Simulation summary

Compound  Space group  Case  Method  Remark  Specific surface energy [J m⁻²]
Au1 Ca1 Sb1(112̄0)  P6₃mc  4.6 Å thin film  rVV10  doubtful: it includes the strain energy of another functional's geometry  0.83